Simulation summary

Q: What does LDA give for polar orthorhombic (Pca21) ZrO2 with S on 3.12% of the anion sites (fully relaxed Zr32O62S2 supercell) (remark: not checked against measurements)?
A: The mean optical permittivity is 5.78.

Q: What does HSE06 on r2SCAN geometries give for a Ga atom (bonded to 5 O; 3.67 Å from the defect) at interstitial H (charge +1; as a hydroxyl; nearest metals Ga at 2.3 Å, Ga at 2.7 Å, In at 2.8 Å, Zn at 2.9 Å and In at 3.0 Å) in amorphous InGaZnO4 generated with a cooling rate of 3 K/ps (remark: such values missed their lab check; a learned potential made the glass; includes a lasting rearrangement of the glass)?
A: The quadrupole coupling C_Q of ⁷¹Ga is 14.7 MHz.

Task: estimate the harmonic transition-state theory on r2SCAN+rVV10//rev-vdW-DF2 result for dissociation of adsorbed SiClF into adsorbed SiF and an adsorbed Cl atom on Si-terminated MnP-type RhSi(011) (axes b < a < c) (remark: the same calculation in rev-vdW-DF2 missed its lab check on barriers).
Answer: log10 of the forward rate constant in s⁻¹ (200 °C) 8.7, log10 of the forward rate constant in s⁻¹ (300 °C) 9.4, log10 of the forward rate constant in s⁻¹ (400 °C) 9.9 and log10 of the backward rate constant in s⁻¹ (300 °C, per site at unit coverages) 9.7

Task: estimate the rev-vdW-DF2 result for cyclo[CH2CH2CH2CHCH] adsorbed on Co(0001).
Answer: shortest bond from adsorbate C to surface Co 2.06 Å, shortest bond from adsorbate H to surface Co 1.83 Å and longest C-C bond length within the adsorbate 1.54 Å

Q: What does B2GP-PLYP-D3(BJ)//ωB97X-D3(BJ) give for the gas-phase dissociative ionization e⁻ + MgEt2 → MgEt + C2H5⁺ + 2 e⁻ (remark: not checked against measurements)?
A: The thermochemical threshold energy at 0 K is 10.35 eV.

Q: What does ωB97M-V//ωB97X-D3(BJ) give for the gas-phase ion-pair formation e⁻ + CH2FCF3 → CF3CHF⁺ + H⁻ + e⁻ (parent molecule: 1,1,1,2-tetrafluoroethane) (remark: not checked against measurements)?
A: The thermochemical threshold energy at 0 K is 13.08 eV.

Task: estimate the ωB97M-V//ωB97X-D3(BJ) result for the gas-phase dissociative ionization e⁻ + SnClBr → SnBr⁺ + Cl + 2 e⁻ (remark: not checked against measurements).
Answer: thermochemical threshold energy at 0 K 10.97 eV

Q: What does ωB97M-V//ωB97X-D3(BJ) give for gaseous RhBr2 (name: rhodium dibromide)?
A: The change in the anion's energy on relaxing from the neutral's geometry is -0.12 eV.

Task: estimate the rev-vdW-DF2 result for Al(acac)Cl2 adsorbed on Al-terminated θ-CuAl2(001) (acac: acetylacetonate) (remark: an adsorbate has partly split).
Answer: shortest bond from adsorbate Al to surface Al 2.69 Å, shortest bond from adsorbate O to surface Al 1.86 Å, shortest bond from adsorbate C to surface Al 2.17 Å, shortest bond from adsorbate Cl to surface Al 2.24 Å, longest C-C bond length within the adsorbate 1.52 Å and longest Al-O bond length within the adsorbate 1.90 Å

Task: estimate the r2SCAN result for the Σ7 (321)[-111] symmetric tilt grain boundary in bcc W.
Answer: radius of the largest interstitial hole, to the nearest nucleus 2.10 Å

Q: What does r2SCAN+rVV10 give for Ge:Hf0.5Zr0.5O2, monoclinic P21/c, with Ge on 3.12% of cation sites and uncompensated V_O on 1.56% of O sites (zero pressure, one Zr16Hf15GeO63 SQS) (remark: not checked against measurements)?
A: The theoretical band gap (counting any defect levels) is 2.90 eV.

Task: estimate the PBEsol result for one layer of pseudomorphic Ti on Ta(110) (remark: the added element's arrangement is assumed).
Answer: d-band centre of top-layer Ti relative to the Fermi level 1.25 eV

Q: What does optB88-vdW//r2SCAN+rVV10 give for H2O adsorbed on a full inhibitor layer of 1,2,4-triazole (bound by triazole + OH* → C2H2N3* + H2O; 3.4 per nm²) on a-SiO2 (4.1 OH/nm²) (1.45 nm² of surface per supercell) (remark: r2SCAN+rVV10 missed its lab check on layers' densities and losses; one patch of a glass that a learned potential made; the slab has a lower form)?
A: The molecular adsorption energy (negative if bound) is -0.62 eV.

Task: estimate the HSE06 on r2SCAN+rVV10 geometries result for wurtzite-type AlN ((0001)-oriented film at 0% epitaxial strain, biaxial, uniform switching through the hexagonal layered (h-BN-type) phase) (remark: not checked against measurements).
Answer: switching barrier 431.1 meV per formula unit

Q: What does DD-r2SCAN give for Ti_i in monoclinic HfO2 (total magnetic moment 1 μB for q = +1 and 0 μB for q = 0) (remark: the spin is unsure)?
A: The mass-weighted displacement ΔQ between the charge states (+1/0) is 3.00 amu^½ Å and the largest displacement of an atom between the charge states (+1/0) is 0.19 Å.

Q: What does r2SCAN give for the junction of face-centered cubic copper (111) with OsAl(110) in the CsCl structure (bottom-to-top order, 12:5 surface-cell match, maximum strain 1.7%, 5° twist between close-packed rows of successive crystals) (remark: an idealized interface)?
A: The net Bader charge per area of the lower Cu is -1.6 e/nm² and the net Bader charge per area of the upper OsAl is 1.6 e/nm².

Task: estimate the RPBE result for P at the Cu Σ11 (113) symmetric tilt GB with [1-10] tilt axis (fcc) (1 solute atom per 0.85 nm²) (remark: only its sign in r2SCAN was checked against measurements).
Answer: Rice-Wang change in the work of separation per solute atom (negative if embrittling) (solute at its most stable site on either fracture surface) -0.92 eV

Q: What does harmonic transition-state theory on RPBE//rev-vdW-DF2 give for the reaction cyclo[CH(SiH)CHCHCHCH]* → (Cp)* + SiH* on Si-terminated ZrSi2(021) (axes c < a < b)?
A: The log10 of the forward rate constant in s⁻¹ (200 °C) is 11.7, the log10 of the forward rate constant in s⁻¹ (300 °C) is 12.1, the log10 of the forward rate constant in s⁻¹ (400 °C) is 12.5 and the log10 of the backward rate constant in s⁻¹ (300 °C, per site at unit coverages) is 6.6.

Task: estimate the harmonic transition-state theory on rev-vdW-DF2 result for the reaction MoH2(Cp)* → MoH2* + (Cp)* on Mo(111) (remark: this method missed its lab check on barriers).
Answer: log10 of the forward rate constant in s⁻¹ (200 °C) 4.8, log10 of the forward rate constant in s⁻¹ (300 °C) 6.1, log10 of the forward rate constant in s⁻¹ (400 °C) 7.1 and log10 of the backward rate constant in s⁻¹ (300 °C, per site at unit coverages) 6.2

Q: What does r2SCAN+rVV10 give for polar o-Hf0.5Zr0.5O2 with 18.8% of the cations replaced by Y and 4.69% of the O sites left vacant as compensation (zero pressure, one Hf13Zr13Y6O61 SQS) (remark: the polar phase is strongly distorted; a more distorted form of the stress-free polar phase is lower)?
A: The density is 7.564 g/cm³ and the effective polar phonon frequency is 272 cm-1.

Task: estimate the r2SCAN result for substitutional Cu on the Al sublattice paired with a single Al vacancy in AlCu3 (Pmmn) (cell chosen so that a < b) (remark: this method missed its lab check on diffusion in compounds; its lowest form is Cu vacancy plus 2 × Cu on Al's site; a lower path may exist).
Answer: migration barrier (along c) 1.07 eV, activation energy of diffusion, formation plus migration (along c, stoichiometric crystal at 300 °C) 2.73 eV, migration barrier counted from the lowest metastable state on its path (along c) 0.89 eV and saddle-point energy relative to the unreconstructed defect (along c) 0.89 eV

Task: estimate the ωB97M-V//ωB97X-D3(BJ) result for gas-phase cleavage of the parent ion ZrOI⁺ into the fragment ion ZrI⁺ and atomic O (remark: not checked against measurements).
Answer: dissociation energy at 0 K 7.18 eV

Q: What does r2SCAN give for a Ga atom (bonded to 4 O; 3.10 Å from the defect) at interstitial H (charge +1; as a hydroxyl; nearest metals Zn at 2.5 Å, Zn at 2.5 Å, In at 2.6 Å, Zn at 2.7 Å and In at 2.7 Å) in In-Ga-Zn oxide (amorphous, 1:1:4 metal atomic ratio) (remark: such values missed their lab check; a learned potential made the glass; includes a lasting rearrangement of the glass)?
A: The quadrupole coupling C_Q of ⁷¹Ga is 9.6 MHz and the field-gradient asymmetry η is 0.62.

Q: What does HSE06 give for extra O atom at an interstitial site near the amorphous Al2O3/amorphous InGaZnO4 interface (host a-InGaZnO4, depth from interface 1: 2.3 Å, bonded neighbors: 2 O at q = +2, 2 Ga and 1 Zn at q = -2, Fermi level: VBM of a-InGaZnO4, reservoir: O2 molecules) (remark: one site in one model; includes a wider rearrangement of the stack; the defect moves or rebonds away from this site; not converged with the cell's size; not checked against measurements)?
A: The formation energy (charge -2) is 4.11 eV.